Simulation summary

crystal & symmetry & system & theory & remark & result \\
\hline
BeO & P63mc & Cl migration by the vacancy mechanism, wurtzite, on O's site, paired with a vacancy of O, charge +3 & r²SCAN & The guest and the vacancy have formal charges of one sign, so they may repel, and be kept together only by the definition & migration barrier in the (0 0 1) plane 2.44 eV; highest transition-state energy among solute hops 1.29 eV; upper-bound migration barrier for 3D percolation 2.69 eV \\
ZrO$_{2}$ & No. 14 & interstitial In (In$_\text{i}$) diffusion, monoclinic, q = +3 & HSE06 & - & migration barrier in the ($\bar{1}$ 0 2) plane 2.02 eV \\
Ga$_{2}$O$_{3}$ & - & interstitial Cl (Cl$_\text{i}$) diffusion, β-phase, q = +1 & RPA+ on HSE06's orbitals & this method missed its lab check & migration barrier along [0 1 0] 0.34 eV \\
ZnSe & - & interstitial Hf (Hf$_\text{i}$) diffusion, zinc-blende, q = +4 & r²SCAN & In r2SCAN a form with the displaced host atom further from the guest, or the host further rearranged, lies up to 0.1 eV below the lowest compact form; this method missed its lab check & 3D migration barrier 0.94 eV \\